First-principles data

When Fr2Tl3I5 [C2/m] is calculated with DFT (PBEsol), the lowest ω_opt(Γ) (< 0 if imaginary) is 17.12 1/cm.
When ordered MgZr0.5Ti0.5 [P4mm, no. 99] is calculated with PET-OMAD-S (machine-learned potential), the lowest ω_opt(Γ) (< 0 if imaginary) is 120.6 1/cm.
When Pd2AuAg2In2 [C2/m, no. 12] is calculated with MACE-MPA-0 (machine-learned potential), the lowest ω_opt(Γ) (< 0 if imaginary) is 45.13 1/cm.
When WFe2Al [P4/mmm, no. 123] is calculated with SevenNet-0 (machine-learned potential), the lowest ω_opt(Γ) (< 0 if imaginary) is 86.52 1/cm.
We ran MACE-MPA-0 (machine-learned potential) on Au3GeSb [P-1, no. 2] (remark: doubtful) and found that its lowest ω_opt(Γ) (< 0 if imaginary) is 23.88 1/cm.
When Fr2TeS2 [Cmc21, no. 36] is calculated with DFT (PBEsol), the lowest ω_opt(Γ) (< 0 if imaginary) is 28.05 1/cm.
We ran MACE-MPA-0 (machine-learned potential) on Fe4Ni5 [I4/mmm] and found that its lowest ω_opt(Γ) (< 0 if imaginary) is 148.4 1/cm.
We ran PET-OMAD-S (machine-learned potential) on LaPSe [Pnma, no. 62] and found that its lowest ω_opt(Γ) (< 0 if imaginary) is 54.09 1/cm.